Calculated properties

According to r2SCAN+rVV10, a top Sn atom (originally bonded to 5 O and 1 F) carrying 1 CO on fluorinated (110) surface of rutile SnO2 bearing 9.3 F atoms per nm² (1.29 nm² slab cell) (remark: a state may be metastable; sensitive to the slab's thickness) has a Bader charge of the Sn atom of 2.63 e, a Q_Bader(ligands, total) of 0.06 e, an outward relaxation of the Sn atom of 0.14 Å, a minimum Sn-surface bond length of 2.05 Å and a number of unbroken bonds between the Sn atom and the surface of 5.
According to r2SCAN+rVV10, a top Sn atom (originally bonded to 6 F) carrying 1 THF on SnF4 (001) surface (1.65 nm² slab cell) has a Bader charge of the Sn atom of 2.84 e, a Q_Bader(ligands, total) of 0.21 e, an outward relaxation of the Sn atom of 0.09 Å, a minimum Sn-surface bond length of 2.07 Å and a number of unbroken bonds between the Sn atom and the surface of 5.
According to r2SCAN+rVV10, a neutral Sn atom on C's site in clean diamond(001)-2×1 (1.01 nm² cell) (remark: includes a rearrangement of the surface; its electronic state is in doubt) has a Sn Bader charge, second atomic layer of 1.01 e, a Bader charge of the Sn atom (in the third atomic layer (under a dimer row)) of 1.97 e and a Bader charge of the Sn atom in the sixth atomic layer of 1.77 e.